Calculated properties

With GGA-PBEsol, we obtain for Al$_8$C$_3$SiGe$_2$ (Cm) an average DOS within approximately ±0.4 eV of the Fermi level of 0.191 states/eV per atom.

With GGA-PBEsol, we obtain for In$_2$Ga$_2$As$_3$N (Pm) a formation energy of -0.1 eV atom⁻¹.

With DFT-LDA, we obtain for the (11-20) face of TiMoC$_2$ (R-3m) (t$_{film}$ = 7.6 Å) an E$_{vac}$ − E$_F$ of 4.3 eV.

Calculations on the (11-20) surface of NaBiS2 (R-3m) (8.1 Å film) with GGA-PBEsol yield an average nearest-neighbor distance of 2.621 Å, a slab thickness d between the centres of the outermost atoms of 5.946 Å and a minimum nearest-neighbour distance of 2.561 Å.